At the r2SCAN level, La2Au4Zn3Al (space group P-4m2) shows a ΔHf of -0.66 eV per atom. According to r2SCAN+rVV10, C15H16O5 (space group P-1) has a ΔHf of -0.33 eV per atom. At the r2SCAN level, La2NiAl (space group R3m) shows a ΔHf of -0.31 eV per atom. According to r2SCAN+U, Ca3Mn2O6 (space group I4/mmm) has a ΔHf of -2.71 eV per atom. At the r2SCAN+rVV10 level, potassium thioantimonite (space group P213) shows a ΔHf of -1.17 eV per atom. According to r2SCAN+rVV10, Li4PmTb3Te8 (space group R-3m) has a ΔHf of -1.53 eV per atom. According to r2SCAN, MnRh2Zn (space group P4/mmm) has a ΔHf of -0.45 eV per atom. At the r2SCAN+rVV10 level, Ag3Bi3SnSe8 (space group R-3m) shows a ΔHf of -0.35 eV per atom. According to r2SCAN, FeCuSb (space group R3m) has a ΔHf of 0.10 eV per atom. According to r2SCAN, Hf2Fe2Si2C (space group C2/m) has a ΔHf of -0.56 eV per atom. At the r2SCAN level, V2CrMn (space group P4/mmm) shows a ΔHf of -0.11 eV per atom. At the r2SCAN+rVV10 level, Ba2CaPt4Sb3 (space group P-4m2) shows a ΔHf of -0.95 eV per atom.